Simulation summary

- half-Heusler LuNiBi: GGA-PBEsol vL (polycrystal) 3.847 km s⁻¹, transverse acoustic velocity vT in polycrystalline form 2.228 km s⁻¹, Debye temperature ΘD from the average sound velocity 267.3 K
- Nb1 O3 Pb1 in No. 221: MACE-MPA-0 (machine-learned potential) vL (polycrystal) 5.357 km s⁻¹, transverse acoustic velocity vT in polycrystalline form 2.370 km s⁻¹, Debye temperature ΘD from the average sound velocity 330.9 K
- 2H-Ag: GGA-PBE vL (polycrystal) 3.576 km s⁻¹, transverse acoustic velocity vT in polycrystalline form 1.666 km s⁻¹, Debye temperature ΘD from the average sound velocity 213.7 K [expt.: Ag (856-layer polytype, Fm-3m): Debye temperature = 215 K (calorimetric, from temperature where cv = 2.856R); Ag (Fm-3m): longitudinal speed of sound = 3.65 km/s (isotropic), transverse speed of sound = 1.6 km/s (isotropic)]
- Nb3InN4 in Pm-3m: MACE-MPA-0 (machine-learned potential) vL (polycrystal) 6.753 km s⁻¹, transverse acoustic velocity vT in polycrystalline form 2.675 km s⁻¹, Debye temperature ΘD from the average sound velocity 399.3 K
- Cs2 Te1 in No. 225: PET-OMat-S (machine-learned potential) vL (polycrystal) 2.076 km s⁻¹, transverse acoustic velocity vT in polycrystalline form 1.076 km s⁻¹, Debye temperature ΘD from the average sound velocity 91.10 K
- Ga3 Mg1 in No. 221: MACE-MPA-0 (machine-learned potential) vL (polycrystal) 3.427 km s⁻¹, transverse acoustic velocity vT in polycrystalline form 1.440 km s⁻¹, Debye temperature ΘD from the average sound velocity 182.6 K
- half-Heusler TaFeSb: MACE-MPA-0+D3(BJ) (machine-learned potential) vL (polycrystal) 5.378 km s⁻¹, transverse acoustic velocity vT in polycrystalline form 2.444 km s⁻¹, Debye temperature ΘD from the average sound velocity 320.5 K
- beta-HgS: GGA-PBEsol vL (polycrystal) 3.279 km s⁻¹, transverse acoustic velocity vT in polycrystalline form 1.449 km s⁻¹, Debye temperature ΘD from the average sound velocity 165.3 K [expt.: HgS (cinnabar, P3121): longitudinal speed of sound = 2.4 km/s, transverse speed of sound = 1.27 km/s; HgS (phase not stated): Debye temperature = 152 K (calorimetric, extrapolated to 0 K)]
- InAl3SbAs3 in Cm: GGA-PBEsol vL (polycrystal) 4.927 km s⁻¹, transverse acoustic velocity vT in polycrystalline form 2.735 km s⁻¹, Debye temperature ΘD from the average sound velocity 307.8 K
- NaCl-type LaP: r²SCAN vL (polycrystal) 5.272 km s⁻¹, transverse acoustic velocity vT in polycrystalline form 3.082 km s⁻¹, Debye temperature ΘD from the average sound velocity 335.5 K
- Mg4 O8 Si1 Sn1 in No. 216: MACE-MPA-0 (machine-learned potential) vL (polycrystal) 8.062 km s⁻¹, transverse acoustic velocity vT in polycrystalline form 4.445 km s⁻¹, Debye temperature ΘD from the average sound velocity 667.1 K
- Heusler Co2FeGa: MACE-MPA-0 (machine-learned potential) vL (polycrystal) 6.270 km s⁻¹, transverse acoustic velocity vT in polycrystalline form 3.336 km s⁻¹, Debye temperature ΘD from the average sound velocity 487.5 K
- SnOS in P213: PET-OMAD-S (machine-learned potential) vL (polycrystal) 4.888 km s⁻¹, transverse acoustic velocity vT in polycrystalline form 2.131 km s⁻¹, Debye temperature ΘD from the average sound velocity 286.9 K
- Cu2 O1 in No. 224: PET-OMAD-S (machine-learned potential) vL (polycrystal) 4.537 km s⁻¹, transverse acoustic velocity vT in polycrystalline form 0.788 km s⁻¹, Debye temperature ΘD from the average sound velocity 115.5 K [expt.: longitudinal speed of sound = 4.5 km/s (single crystal), Debye temperature = 188 K (cuprite, 298 K)]
- O1 Sb1 in No. 221: PET-OMat-S (machine-learned potential) vL (polycrystal) 4.817 km s⁻¹, transverse acoustic velocity vT in polycrystalline form 2.324 km s⁻¹, Debye temperature ΘD from the average sound velocity 302.8 K
- Ga1 Tb1 Zn2 in No. 225: MACE-MPA-0 (machine-learned potential) vL (polycrystal) 2.775 km s⁻¹, transverse acoustic velocity vT in polycrystalline form 0.778 km s⁻¹, Debye temperature ΘD from the average sound velocity 100.2 K